Calculated properties

r2SCAN meta-GGA predicts that K₃NaO₈Ru₂ [No. 15] has an incompressibility of 30 GPa.
r2SCAN+rVV10 predicts that the (111) surface of Si2BAs [I-42d] (remark: may be polar) has a surface energy γ of 1.80 J m⁻².